Calculated properties

We ran rVV10 on 2H-tungsten disulfide (P6₃/mmc) (-0.75% uniaxial strain along [11-20]) (remark: doubtful) and found that its conduction-band effective mass is 0.55 m_0.
We ran HSE06@PBE on ZrS2 (Pca21) (-0.75% uniaxial strain along [100]) and found that its theoretical direct band gap is 2.174 eV.
When orthorhombic In₃GaP₄ (Amm2) (on the lattice of In3GaAs4) is calculated with PET-OMat-S (machine-learned potential), the incompressibility is 32 GPa.
We ran DFT-PBE on orthorhombic CBTSe (Ama2) (-1.6% biaxial strain in the (100) plane) (remark: doubtful) and found that its ε_⊥ (normal to the (100) plane) is 1.206 %.
We ran revPBE+SOC on orthorhombic HfMoSi (Pnma) and found that its theoretical band gap E_g is 0.00 eV.
When Hf2N2O (I4/mmm) is calculated with DFT-PBE, the volume per atom is 17.1 Å^3/atom.
Measurements on unstrained MgS (Fm-3m) find a density of 2.68 g/cm³ (pycnometry). We ran DFT-PBEsol on hexagonal magnesium sulfide (P6₃mc) (+1.5% biaxial strain in the (0001) plane) and found that its lattice parameter along the a axis is 4.061 Å, its cell length c is 25.66 Å, its volumetric mass density is 2.043 g/cm3, its average nearest-neighbor distance ⟨d_NN⟩ is 2.452 Å, its shortest bond length from Mg to its first coordination sphere is 2.444 Å and its longest center-to-vertex distance in the Mg coordination polyhedron is 2.465 Å.
We ran SCAN on monoclinic Pb₈SSe₄Te₃ (Pm) (remark: doubtful: it includes the strain energy of another functional's geometry) and found that its formation energy per atom is -0.48 eV/atom.
When triclinic Li₂BiPF₁₂ (P-1) (on the lattice of Li2BiAsF12) is calculated with DFT-r2SCAN, the theoretical direct band gap is 3.865 eV.
We ran DFT-PBEsol on HfTi3Si2Ge2 (Pm) and found that its formation energy per atom is -0.72 eV/atom.
When tetragonal LiAgS (P4/nmm) is calculated with PBE+SOC, the formation energy per atom is -0.69 eV/atom.
We ran CHGNet 0.3.0 (machine-learned potential) on orthorhombic Sn₂MnO₄ (Fmmm) (remark: doubtful: it relaxed to a cell whose proportions differ from the given one's by over 8%) and found that its volume per atom is 13.1 Å^3/atom.
When trigonal Al₂NP (P3m1) (+2.4% biaxial strain in the (0001) plane) is calculated with PET-OMat-S (machine-learned potential) (remark: without LO-TO splitting), the maximum zone-center phonon frequency (no LO-TO splitting) is 627 cm-1.
When NiBrI (R3m) (-2% biaxial strain in the (0001) plane) is calculated with rev-vdW-DF2, the highest spin moment of any atom is 1.222 μB, the E(ε) − E(0) is 6.677 meV atom⁻¹ and the mean in-plane stress (negative in compression) is -2.070 GPa.
We ran rVV10 on SnGeSSe (Pm) and found that its volume per atom is 25.7 Å^3/atom.
We ran DFT-PBEsol on rhombohedral TiSn₃S₈ (R-3m) (+2.25% biaxial strain in the (0001) plane) and found that its lattice parameter along the a axis is 7.488 Å, its cell length c is 17.03 Å, its volumetric mass density is 3.979 g/cm3, its average nearest-neighbor distance ⟨d_NN⟩ is 2.503 Å, its shortest bond length from Sn to its first coordination sphere is 2.579 Å and its longest center-to-vertex distance in the Sn coordination polyhedron is 2.594 Å.